Computed values

Calculations on the etch step (*Si)Si(OH)3 + H2O(g) → *SiH + Si(OH)4(g) (H2O breaking the last Si-Si back bond; once the site has reacted with 2 H2O) on Si(111) with a single hydrogen atom chemisorbed on each first-layer silicon atom (simulation cell of 1.15 nm²) with transition-state theory on rev-vdW-DF2//r2SCAN+rVV10 (remark: r2SCAN+rVV10 missed its lab check on barriers) yield a base-10 logarithm of the reaction rate in s⁻¹ per unoccupied site, starting from the gaseous reactant at 1 Torr and 25 °C of -14.7, a base-10 logarithm of the reaction rate in s⁻¹ per unoccupied site, starting from the gaseous reactant at 1 Torr and 250 °C of -7.9, a base-10 logarithm of the reaction rate in s⁻¹ per unoccupied site, starting from the gaseous reactant at 1 Torr and 600 °C of -4.2, a common logarithm of the rate coefficient in s⁻¹ for crossing the barrier from the adsorbed state at 25 °C of -11.4, a common logarithm of the rate coefficient in s⁻¹ for crossing the barrier from the adsorbed state at 250 °C of -1.6 and a common logarithm of the rate coefficient in s⁻¹ for crossing the barrier from the adsorbed state at 600 °C of 3.5.
With transition-state theory on RPBE//r2SCAN+rVV10, we obtain for the reaction O-H* + SiHCl3 → O-SiHCl2* + HCl (first ligand exchange) on α-Al$_{2}$O$_{3}$(0001), hydroxylated, 15.3 bridging OH groups/nm² (A = 1.37 nm² per surface cell) (remark: r2SCAN+rVV10 missed its lab check on barriers) a log₁₀ of the rate of crossing the barrier from the gas, per free site, in s⁻¹, at p = 1 Torr and T = 100 °C of -14.9, a log₁₀ of the rate of crossing the barrier from the gas, per free site, in s⁻¹, at p = 1 Torr and T = 200 °C of -11.6, a log₁₀ of the rate of crossing the barrier from the gas, per free site, in s⁻¹, at p = 1 Torr and T = 300 °C of -9.4 and a log₁₀ of the rate of crossing the barrier from the gas, per free site, in s⁻¹, at p = 1 Torr and T = 400 °C of -7.9.
Calculations on the reaction SiH2Cl2(g) → SiHCl2* + H* (dissociative adsorption; SiHCl2 goes to the Ge atom and H to the Si atom) at the two atoms of one dimer (bare Si and bare Ge) on otherwise hydrogen-covered silicon (001)-(2×1) surface (A = 2.36 nm² per surface cell) with transition-state theory on rev-vdW-DF2//r2SCAN+rVV10 (remark: r2SCAN+rVV10 missed its lab check on barriers) yield a log₁₀ of the rate of crossing the barrier from the gas, per free site, in s⁻¹, at p = 1 Torr and T = 400 °C of 1.4, a log₁₀ of the rate of crossing the barrier from the gas, per free site, in s⁻¹, at p = 1 Torr and T = 600 °C of 1.4, a log₁₀ of the rate of crossing the barrier from the gas, per free site, in s⁻¹, at p = 1 Torr and T = 800 °C of 1.5, a log₁₀ of the rate of crossing the barrier from the gas, per free site, in s⁻¹, at p = 1 Torr and T = 1000 °C of 1.5, a log10 of the rate coefficient in s⁻¹ for crossing the barrier out of the adsorbed state at 400 °C of 10.2 and a log10 of the rate coefficient in s⁻¹ for crossing the barrier out of the adsorbed state at 600 °C of 10.6.
Calculations on the etch step (*Ge)3GeH + H2O(g) → (*Ge)3Ge(OH) + H2(g) (H2O replacing H) on Ge(111) with a single hydrogen atom chemisorbed on each first-layer germanium atom (simulation cell of 1.25 nm²) with transition-state theory on HSE06-D3(BJ)//r2SCAN+rVV10 with a ωB97M-V cluster correction (remark: r2SCAN+rVV10 missed its lab check on barriers) yield a base-10 logarithm of the reaction rate in s⁻¹ per unoccupied site, starting from the gaseous reactant at 1 Torr and 25 °C of -27.1, a base-10 logarithm of the reaction rate in s⁻¹ per unoccupied site, starting from the gaseous reactant at 1 Torr and 250 °C of -14.3, a base-10 logarithm of the reaction rate in s⁻¹ per unoccupied site, starting from the gaseous reactant at 1 Torr and 600 °C of -7.3 and a common logarithm of the rate coefficient in s⁻¹ for crossing the barrier from the adsorbed state at 25 °C of -20.6.
Calculations on the reaction Si2H6(g) → SiH3* + SiH3* (dissociative adsorption; SiH3 goes to the In atom and SiH3 to the P atom) at two top atoms that surface each other across a trough (bare In and bare P) on clean InP(110) (1.47 nm² cell) with transition-state theory on rev-vdW-DF2//r2SCAN+rVV10 (remark: r2SCAN+rVV10 missed its lab check on barriers) yield a base-10 logarithm of the forward reaction rate (s⁻¹ per vacant site) for the gaseous reactant at 1 Torr and 400 °C of -1.0, a base-10 logarithm of the forward reaction rate (s⁻¹ per vacant site) for the gaseous reactant at 1 Torr and 550 °C of -0.5, a base-10 logarithm of the forward reaction rate (s⁻¹ per vacant site) for the gaseous reactant at 1 Torr and 700 °C of -0.1, a common logarithm of the rate coefficient in s⁻¹ for reaction from the adsorbed state at T = 400 °C of 5.4, a common logarithm of the rate coefficient in s⁻¹ for reaction from the adsorbed state at T = 550 °C of 6.5 and a common logarithm of the rate coefficient in s⁻¹ for reaction from the adsorbed state at T = 700 °C of 7.3.
With transition-state theory on HSE06-D3(BJ)//r2SCAN+rVV10 with a ωB97M-V cluster correction, we obtain for the etch step (*O)2SiF2 + PF3(g) → (*O)SiF3 + *OPF2 (PF3 breaking the Si-O back bond) on OH-terminated α-quartz SiO$_{2}$(0001) (geminal silanols, 9.7 OH/nm²) (simulation cell of 1.44 nm²) (remark: r2SCAN+rVV10 missed its lab check on barriers) a base-10 logarithm of the reaction rate in s⁻¹ per unoccupied site, starting from the gaseous reactant at 1 Torr and 25 °C of -51.0, a base-10 logarithm of the reaction rate in s⁻¹ per unoccupied site, starting from the gaseous reactant at 1 Torr and 250 °C of -28.9, a base-10 logarithm of the reaction rate in s⁻¹ per unoccupied site, starting from the gaseous reactant at 1 Torr and 600 °C of -17.0, a common logarithm of the rate coefficient in s⁻¹ for crossing the barrier from the adsorbed state at 25 °C of -43.6 and a common logarithm of the rate coefficient in s⁻¹ for crossing the barrier from the adsorbed state at 250 °C of -20.3.
With transition-state theory on RPBE//r2SCAN+rVV10, we obtain for the etch step *Ni + *OH + HBr(g) → *Ni-Br + H2O(g) (HBr turning OH into H2O; once the site has reacted with 1 HBr) on clean NiO(100) (surface area of 1.38 nm² per cell) (remark: not checked against measurements; a barrierless path may exist; no Hubbard U) a log10 of the rate per vacant site in s⁻¹ for barrier crossing from the gas phase, 1 Torr and 25 °C of -4.1, a log10 of the rate per vacant site in s⁻¹ for barrier crossing from the gas phase, 1 Torr and 250 °C of -1.1 and a log10 of the rate per vacant site in s⁻¹ for barrier crossing from the gas phase, 1 Torr and 600 °C of 0.6.
With transition-state theory on ωB97M-V//r2SCAN+rVV10, we obtain for the etch step HCl(g) → Cl (on 1 Ti) + H (on 1 O) (HCl splitting its H-Cl bond, starting over Ti and O) on hydroxylated anatase-phase TiO$_{2}$(001) at a terminal OH density of 4.7 nm⁻² (surface area of 1.28 nm² per cell) (remark: not checked against measurements) a log10 of the rate per vacant site in s⁻¹ for barrier crossing from the gas phase, 1 Torr and 25 °C of 2.0, a log10 of the rate per vacant site in s⁻¹ for barrier crossing from the gas phase, 1 Torr and 250 °C of 2.4, a log10 of the rate per vacant site in s⁻¹ for barrier crossing from the gas phase, 1 Torr and 600 °C of 2.7, a log10 of the unimolecular rate constant in s⁻¹ at 25 °C, adsorbed state to transition state of 7.3, a log10 of the unimolecular rate constant in s⁻¹ at 250 °C, adsorbed state to transition state of 9.3 and a log10 of the unimolecular rate constant in s⁻¹ at 600 °C, adsorbed state to transition state of 10.4.
Calculations on the reaction C-H* + HfCl4 → C-HfCl3* + HCl (ligand exchange on a hydrogen-ended surface) on diamond(111), with one H on each top C atom (A = 0.88 nm² per surface cell) with transition-state theory on RPBE//r2SCAN+rVV10 (remark: not checked against measurements) yield a log₁₀ of the rate of crossing the barrier from the gas, per free site, in s⁻¹, at p = 1 Torr and T = 100 °C of -62.0, a log₁₀ of the rate of crossing the barrier from the gas, per free site, in s⁻¹, at p = 1 Torr and T = 200 °C of -48.7, a log₁₀ of the rate of crossing the barrier from the gas, per free site, in s⁻¹, at p = 1 Torr and T = 300 °C of -40.1 and a log₁₀ of the rate of crossing the barrier from the gas, per free site, in s⁻¹, at p = 1 Torr and T = 400 °C of -33.9.
With transition-state theory on rev-vdW-DF2//r2SCAN+rVV10, we obtain for the etch step (*NH)2(*O)Si(OH) + HCl(g) → (*NH)(*O)SiCl(OH) + *NH2 (HCl breaking the Si-N back bond) on amorphous Si$_{2}$N$_{2}$O surface with 1.7 NH$_{2}$/nm², 3.4 OH/nm² and 3.4 NH/nm² (cleavage of the 1.73 Å bond of the Si initially coordinated by O at 1.62 and 1.66 Å and N at 1.70 and 1.73 Å, cell area 1.18 nm²) (remark: r2SCAN+rVV10 missed its lab check on barriers; a higher saddle may lie on the way; its edge-sharing tetrahedra may be unusually reactive; one patch of a glass that a learned potential made; one site of one small amorphous model; the saddle covers only a later part of the step; the surface is metastable, as it has a lower form) a base-10 logarithm of the reaction rate in s⁻¹ per unoccupied site, starting from the gaseous reactant at 1 Torr and 250 °C of 0.3 and a base-10 logarithm of the reaction rate in s⁻¹ per unoccupied site, starting from the gaseous reactant at 1 Torr and 600 °C of 1.1.
Calculations on the reaction SiHCl(g) + H* → SiH2Cl* (insertion in a surface bond) at a surface C atom on H-terminated 4H-SiC(000-1) (A = 0.98 nm² per surface cell) with transition-state theory on ωB97M-V//r2SCAN+rVV10 with a CCSD(T) cluster correction (remark: not checked against measurements) yield a log₁₀ of the rate of crossing the barrier from the gas, per free site, in s⁻¹, at p = 1 Torr and T = 1100 °C of -0.8, a log₁₀ of the rate of crossing the barrier from the gas, per free site, in s⁻¹, at p = 1 Torr and T = 1350 °C of -0.3 and a log₁₀ of the rate of crossing the barrier from the gas, per free site, in s⁻¹, at p = 1 Torr and T = 1600 °C of 0.2.
With transition-state theory on r2SCAN+rVV10, we obtain for the reaction O-AlMeCl* + H2O → O-AlCl(OH)* + CH4 (co-reactant's ligand exchange; following O-H* + AlMe2Cl → O-AlMeCl* + CH4; the grafted Al is bonded to one O and one OH of the surface) on amorphous InGaZnO4 with 6.9 OH per nm² (1.16 nm² cell) (remark: this method missed its lab check on barriers; a higher saddle may lie on the way; one patch of a glass that a learned potential made; other bonds change too; the barrier may be largely the molecule's release from another site) a log₁₀ of the rate of crossing the barrier from the gas, per free site, in s⁻¹, at p = 1 Torr and T = 200 °C of -1.8, a log₁₀ of the rate of crossing the barrier from the gas, per free site, in s⁻¹, at p = 1 Torr and T = 300 °C of -1.1, a log₁₀ of the rate of crossing the barrier from the gas, per free site, in s⁻¹, at p = 1 Torr and T = 400 °C of -0.6, a log10 of the rate coefficient in s⁻¹ for crossing the barrier out of the adsorbed state at 100 °C of -3.8, a log10 of the rate coefficient in s⁻¹ for crossing the barrier out of the adsorbed state at 200 °C of -0.3 and a log10 of the rate coefficient in s⁻¹ for crossing the barrier out of the adsorbed state at 300 °C of 2.0.